Computed values

the study of adsorption in HSE06 (starting from r²SCAN's structures) run on Y2NiS in Cmcm, (010) surface finished: ΔE_H* (HSE06) = -0.99 eV, CO adsorption energy (HSE06) = -2.252 eV, HSE06-calculated ΔE_H* − ΔE_CO* = 1.26 eV
the study of adsorption in HSE06 (starting from r²SCAN's structures) run on tetragonal Hf₂CuGe₂(211) surface in P4/mbm, #127 finished: ΔE_H* (HSE06) = -1.062 eV, CO adsorption energy (HSE06) = -1.90 eV, HSE06-calculated ΔE_H* − ΔE_CO* = 0.84 eV
the study of adsorption in HSE06 (starting from r²SCAN's structures) run on monoclinic TiNb₄C₄(312̄) surface in C2/m, #12 finished: ΔE_H* (HSE06) = -0.874 eV
the study of adsorption in HSE06 (starting from r²SCAN+rVV10's structures) run on tetragonal Al₂GeTe(110) surface in I4̄2d, #122 finished: ΔE_H* (HSE06) = -0.04 eV
the study of adsorption in HSE06 (starting from r²SCAN's structures) run on monoclinic HfTi₄N₄(312̄) surface in C2/m, #12 finished: ΔE_H* (HSE06) = -0.69 eV, OH adsorption energy (HSE06) = -1.526 eV, HSE06-calculated ΔE_H* − ΔE_OH* = 0.84 eV
the study of adsorption in HSE06 (starting from r²SCAN's structures) run on La2Rh4Bi3 in Cmce, (110) surface finished: ΔE_H* (HSE06) = -0.74 eV, CO adsorption energy (HSE06) = -2.183 eV, HSE06-calculated ΔE_H* − ΔE_CO* = 1.45 eV
the study of adsorption in HSE06 (starting from r²SCAN+rVV10's structures) run on Tl3TaSe4 in I-43m, (110) surface finished: ΔE_H* (HSE06) = 1.61 eV
the study of adsorption in HSE06 (starting from r²SCAN's structures) run on orthorhombic Hf₃Ga₂Sb(100) surface in Pbcm, #57 finished: ΔE_H* (HSE06) = -0.959 eV, CO adsorption energy (HSE06) = -2.03 eV, HSE06-calculated ΔE_H* − ΔE_CO* = 1.08 eV
the study of adsorption in HSE06 (starting from r²SCAN's structures) run on cubic Laves phase YNi₂(100) surface finished: ΔE_H* (HSE06) = -1.06 eV
the study of adsorption in HSE06 (starting from r²SCAN's structures) run on tetragonal zirconium monosulfide(001) surface in P4/nmm, #129 finished: ΔE_H* (HSE06) = 0.18 eV
the study of adsorption in HSE06 (starting from r²SCAN's structures) run on HfZrP in Pnma, (101) surface finished: ΔE_H* (HSE06) = -1.416 eV
the study of adsorption in HSE06 (starting from r²SCAN's structures) run on tetragonal ZrGeSb(001) surface in P4/nmm, #129 finished: ΔE_H* (HSE06) = -0.20 eV, OH adsorption energy (HSE06) = 0.216 eV, HSE06-calculated ΔE_H* − ΔE_OH* = -0.41 eV
the study of adsorption in HSE06 (starting from r²SCAN's structures) run on cubic praseodymium zirconate(110) surface in Fd3̄m, #227 (remark: at this coverage) finished: ΔE_H* (HSE06) = -1.396 eV
the study of adsorption in HSE06 (starting from r²SCAN's structures) run on cubic MoGe(100) surface in P2₁3, #198 finished: ΔE_H* (HSE06) = -0.362 eV
the study of adsorption in HSE06 (starting from r²SCAN's structures) run on tetragonal ZrTaN(001) surface in P4/nmm, #129 finished: ΔE_H* (HSE06) = 0.15 eV
the study of adsorption in HSE06 (starting from r²SCAN's structures) run on tetragonal HfTa₂N(110) surface in P4/nmm, #129 finished: ΔE_H* (HSE06) = -1.296 eV